DFT results

| Compound | Space group | Method | Result |
|---|---|---|---|
| V4Si4O13 | No. 2 | r²SCAN+U | electron effective mass for density of states calculations 9.7 m_e; 300 K effective density of conduction-band states NC 7.6e+20 cm⁻³; energy of the next same-spin conduction band above the lowest conduction band 0.00 eV; hole effective mass mh* 19 m_e; density-of-states mass md* for holes 7.2 m_e; effective density of states in the valence band at 300 K 4.9e+20 cm⁻³ |
| C10H10N4O6 | Fdd2 | r²SCAN+rVV10 | electron effective mass for density of states calculations 5.7 m_e; 300 K effective density of conduction-band states NC 3.5e+20 cm⁻³; energy separation between the two lowest conduction bands 0.00 eV; density-of-states mass md* for holes 23 m_e; effective density of states in the valence band at 300 K 2.8e+21 cm⁻³; valence-band separation Ev1 − Ev2 0.00 eV |
| C20H8F10O4 | No. 2 | r²SCAN+rVV10 | electron effective mass for density of states calculations 3.9 m_e; 300 K effective density of conduction-band states NC 2e+20 cm⁻³; energy separation between the two lowest conduction bands 1.44 eV; hole effective mass mh* 3.5 m_e; density-of-states mass md* for holes 4.5 m_e; effective density of states in the valence band at 300 K 2.4e+20 cm⁻³ |
| BaAg2CuF6 | No. 14 | r2SCAN | electron effective mass for density of states calculations 9.1 m_e; 300 K effective density of conduction-band states NC 6.9e+20 cm⁻³; energy of the next same-spin conduction band above the lowest conduction band 0.00 eV; exchange splitting between the conduction band minima of the two spin channels 0.76 eV; hole effective mass mh* 6.8 m_e; density-of-states mass md* for holes 4.9 m_e |
| Li3Y2ScS6 | C2/m | r2SCAN | electron effective mass for density of states calculations 1.2 m_e; 300 K effective density of conduction-band states NC 3.3e+19 cm⁻³; energy separation between the two lowest conduction bands 0.43 eV; hole effective mass mh* 0.96 m_e; density-of-states mass md* for holes 2.8 m_e; effective density of states in the valence band at 300 K 1.2e+20 cm⁻³ |
| BeSeO4·4H2O | No. 64 | r²SCAN+rVV10 | electron effective mass for density of states calculations 0.68 m_e; 300 K effective density of conduction-band states NC 1.4e+19 cm⁻³; energy separation between the two lowest conduction bands 0.71 eV; hole effective mass mh* 5.5 m_e; density-of-states mass md* for holes 8.4 m_e; effective density of states in the valence band at 300 K 6.2e+20 cm⁻³ |
| RbAg2MnCl8 | No. 2 | r²SCAN+U+rVV10 | electron effective mass for density of states calculations 7.0 m_e; 300 K effective density of conduction-band states NC 4.7e+20 cm⁻³; energy of the next same-spin conduction band above the lowest conduction band 0.02 eV; hole effective mass mh* 3.7 m_e; density-of-states mass md* for holes 7.9 m_e; effective density of states in the valence band at 300 K 5.5e+20 cm⁻³ |
| AgIn3P2Te2 | No. 115 | r²SCAN+rVV10 | electron effective mass for density of states calculations 0.058 m_e; 300 K effective density of conduction-band states NC 3.5e+17 cm⁻³; energy separation between the two lowest conduction bands 0.99 eV; hole effective mass mh* 0.55 m_e; density-of-states mass md* for holes 2.3 m_e; effective density of states in the valence band at 300 K 8.8e+19 cm⁻³ |
| Sr2MgBi2 | Cmc21 | r²SCAN+rVV10 | electron effective mass for density of states calculations 0.31 m_e; 300 K effective density of conduction-band states NC 4.3e+18 cm⁻³; energy separation between the two lowest conduction bands 0.46 eV; hole effective mass mh* 0.55 m_e; density-of-states mass md* for holes 0.83 m_e; effective density of states in the valence band at 300 K 1.9e+19 cm⁻³ |
| Rb2EuP2O7 | C2/c | r2SCAN | electron effective mass for density of states calculations 0.30 m_e; 300 K effective density of conduction-band states NC 4.2e+18 cm⁻³; energy of the next same-spin conduction band above the lowest conduction band 0.94 eV; exchange splitting between the conduction band minima of the two spin channels 0.14 eV; density-of-states mass md* for holes 36 m_e; effective density of states in the valence band at 300 K 5.5e+21 cm⁻³ |
| La3BiO3 | No. 12 | r2SCAN | electron effective mass for density of states calculations 2.4 m_e; 300 K effective density of conduction-band states NC 9.1e+19 cm⁻³; energy separation between the two lowest conduction bands 0.03 eV; hole effective mass mh* 0.36 m_e; density-of-states mass md* for holes 1.7 m_e; effective density of states in the valence band at 300 K 5.4e+19 cm⁻³ |
| RbH2AsO3Se | Cm | r2SCAN | electron effective mass for density of states calculations 0.58 m_e; 300 K effective density of conduction-band states NC 1.1e+19 cm⁻³; energy separation between the two lowest conduction bands 2.39 eV; hole effective mass mh* 4.8 m_e; density-of-states mass md* for holes 10 m_e; effective density of states in the valence band at 300 K 8.3e+20 cm⁻³ |
| SrAl2As2 | No. 166 | r²SCAN+rVV10 | electron effective mass for density of states calculations 1.3 m_e; 300 K effective density of conduction-band states NC 3.6e+19 cm⁻³; energy separation between the two lowest conduction bands 0.58 eV; hole effective mass mh* 0.20 m_e; density-of-states mass md* for holes 0.27 m_e; effective density of states in the valence band at 300 K 3.4e+18 cm⁻³ |
| Ca11InP9 | Iba2 | r2SCAN | electron effective mass for density of states calculations 3.7 m_e; 300 K effective density of conduction-band states NC 1.8e+20 cm⁻³; energy separation between the two lowest conduction bands 0.08 eV; hole effective mass mh* 0.55 m_e; density-of-states mass md* for holes 0.63 m_e; effective density of states in the valence band at 300 K 1.3e+19 cm⁻³ |
| CdAu2I4 | No. 82 | r²SCAN+rVV10 | electron effective mass for density of states calculations 0.19 m_e; 300 K effective density of conduction-band states NC 2e+18 cm⁻³; energy separation between the two lowest conduction bands 1.65 eV; hole effective mass mh* 1.0 m_e; density-of-states mass md* for holes 2.2 m_e; effective density of states in the valence band at 300 K 8.1e+19 cm⁻³ |
| double perovskite NaGdMgWO6 | - | r2SCAN | electron effective mass for density of states calculations 3.1 m_e; 300 K effective density of conduction-band states NC 1.4e+20 cm⁻³; energy of the next same-spin conduction band above the lowest conduction band 0.06 eV; hole effective mass mh* 7.4 m_e; density-of-states mass md* for holes 7.3 m_e; effective density of states in the valence band at 300 K 4.9e+20 cm⁻³ |
| RbCoNpS3 | No. 11 | r²SCAN+rVV10 | electron effective mass for density of states calculations 4.5 m_e; 300 K effective density of conduction-band states NC 2.4e+20 cm⁻³; energy of the next same-spin conduction band above the lowest conduction band 0.31 eV; hole effective mass mh* 5.4 m_e; density-of-states mass md* for holes 5.1 m_e; effective density of states in the valence band at 300 K 2.9e+20 cm⁻³ |
| Ga4Te3 | Pnnm | r²SCAN+rVV10 | electron effective mass for density of states calculations 0.39 m_e; 300 K effective density of conduction-band states NC 6.1e+18 cm⁻³; energy separation between the two lowest conduction bands 0.13 eV; hole effective mass mh* 0.22 m_e; density-of-states mass md* for holes 0.38 m_e; effective density of states in the valence band at 300 K 5.9e+18 cm⁻³ |
| MgScGaS4 | No. 62 | r2SCAN | electron effective mass for density of states calculations 2.5 m_e; 300 K effective density of conduction-band states NC 9.9e+19 cm⁻³; energy separation between the two lowest conduction bands 0.00 eV; hole effective mass mh* 1.1 m_e; density-of-states mass md* for holes 1.4 m_e; effective density of states in the valence band at 300 K 4.2e+19 cm⁻³ |
| Ni9O10 | No. 2 | r²SCAN+U | electron effective mass for density of states calculations 3.8 m_e; 300 K effective density of conduction-band states NC 1.9e+20 cm⁻³; energy of the next same-spin conduction band above the lowest conduction band 0.15 eV; hole effective mass mh* 2.1 m_e; density-of-states mass md* for holes 2.5 m_e; effective density of states in the valence band at 300 K 1e+20 cm⁻³ |
| Li2FeTeO6 | P1 | r²SCAN+U | electron effective mass for density of states calculations 7.4 m_e; 300 K effective density of conduction-band states NC 5.1e+20 cm⁻³; energy of the next same-spin conduction band above the lowest conduction band 1.66 eV; hole effective mass mh* 7.5 m_e; density-of-states mass md* for holes 11 m_e; effective density of states in the valence band at 300 K 8.7e+20 cm⁻³ |
| RbTl2V3F12 | No. 166 | r²SCAN+U | electron effective mass for density of states calculations 5.1 m_e; 300 K effective density of conduction-band states NC 2.9e+20 cm⁻³; energy of the next same-spin conduction band above the lowest conduction band 0.14 eV; exchange splitting between the conduction band minima of the two spin channels 1.32 eV; hole effective mass mh* 6.2 m_e; density-of-states mass md* for holes 5.0 m_e |
| RbAu(SO4)2 | No. 2 | r2SCAN | electron effective mass for density of states calculations 18 m_e; 300 K effective density of conduction-band states NC 1.9e+21 cm⁻³; energy separation between the two lowest conduction bands 3.20 eV; hole effective mass mh* 3.5 m_e; density-of-states mass md* for holes 4.1 m_e; effective density of states in the valence band at 300 K 2.1e+20 cm⁻³ |
| NbH10C4OS2Cl3 | No. 1 | r²SCAN+rVV10 | electron effective mass for density of states calculations 14 m_e; 300 K effective density of conduction-band states NC 1.3e+21 cm⁻³; energy separation between the two lowest conduction bands 1.32 eV; hole effective mass mh* 8.6 m_e; density-of-states mass md* for holes 8.8 m_e; effective density of states in the valence band at 300 K 6.5e+20 cm⁻³ |